| crystal | space group | case | theory | result |
|---|---|---|---|---|
| W$_4$Hf$_3$Si$_5$ | Cm | +1.5% biaxial strain in the (001) plane | PBE | d$_{max}$ from Hf to its first coordination shell 3.627 Å; ε$_{zz}$ (z normal to the (001) plane) -1.178 % |
| Hf$_3$Ta$_2$S$_2$Se$_8$ | Cm | +1% biaxial strain in the (010) plane | PBE+D3(BJ) | d$_{max}$ from Hf to its first coordination shell 2.726 Å; ε$_{zz}$ (z normal to the (010) plane) -0.262 % |
| HfSnO$_4$ | P2$_1$/c | +1% uniaxial strain along [001] | PBEsol | d$_{max}$ from Hf to its first coordination shell 2.082 Å; average transverse strain -0.356 % |
| Hf$_5$N$_5$O$_2$ | C2/m | +0.8% biaxial strain in the (001) plane | PBE | d$_{max}$ from Hf to its first coordination shell 2.374 Å; ε$_{zz}$ (z normal to the (001) plane) -0.554 % |
| Hf$_5$CN$_4$ | C2/m | -0.5% uniaxial strain along [010] | PBE | d$_{max}$ from Hf to its first coordination shell 2.310 Å; average transverse strain 0.127 % |
| HfWO$_5$ | Pmn2$_1$ | at 10 GPa | PBE | d$_{max}$ from Hf to its first coordination shell 2.078 Å; relative volume change -5.368 % |
| HfZrTi2N2 | P21 | -3.6% biaxial strain in the (010) plane | PBE | d$_{max}$ from Hf to its first coordination shell 2.247 Å; ε$_{zz}$ (z normal to the (010) plane) 4.602 % |
| ordered Hf$_{0.25}$Zr$_{0.5}$Ti$_{0.25}$Si | Pmm2 | at 12 GPa | r2SCAN | d$_{max}$ from Hf to its first coordination shell 2.907 Å; relative volume change -9.608 % |
| ordered Hf$_{0.25}$Ti$_{0.75}$Si$_{0.75}$Ge$_{0.25}$ | Pm | +1.6% biaxial strain in the (010) plane | PBEsol | d$_{max}$ from Hf to its first coordination shell 2.959 Å; ε$_{zz}$ (z normal to the (010) plane) -1.236 % |
| Hf3CN2 | P2/m | +3% biaxial strain in the (100) plane | r2SCAN | d$_{max}$ from Hf to its first coordination shell 2.353 Å; ε$_{zz}$ (z normal to the (100) plane) -1.594 % |
| Hf$_2$TiVO$_8$ | P2 | -1.2% uniaxial strain along [010] | PBEsol | d$_{max}$ from Hf to its first coordination shell 2.094 Å; average transverse strain 0.522 % |
| ordered Hf$_{0.25}$Zr$_{0.5}$Ti$_{0.25}$N | C2/m | +2% uniaxial strain along [001] | r2SCAN | d$_{max}$ from Hf to its first coordination shell 2.229 Å; average transverse strain -0.519 % |